First-principles data

Formula & Case & Method & r$_{min}$(Mn–O_phosphoryl) [angstrom] & Longest bond length from Mn to the ligand's phosphoryl O [angstrom] & Distance from Mn to the nearest coordinated water oxygen [angstrom] & Mn–H2O bond length (max) [angstrom] \\
\hline
[Mn(C$_2$H$_5$O$_7$P$_2$)(H$_2$O)$_4$]⁻ dissolved in water & octahedral, sextet, ligand bound by 2 phosphoryl O, protonated at alcohol O and phosphoryl O; ligand, in any protonation state: 1-hydroxyethane-1,1-diphosphonate & B3LYP-D4/C-PCM with no outer waters & 2.115 & 2.181 & 2.233 & 2.269 \\